| crystal | symmetry | system | method | result |
|---|---|---|---|---|
| Zn2STe | P3m1 | +3% uniaxial strain along [11-20], other dimensions held | HSE06 | lowest zone-center optical phonon frequency (negative if imaginary) 37.80 1/cm |
| La3Tl3S3TeSe2 | Cm | +1.8% shear strain between [100] and [010] | PBEsol | lowest zone-center optical phonon frequency (negative if imaginary) 32.51 1/cm; mean clamped-ion dielectric constant 8.077; mean long-wavelength refractive index 2.842 |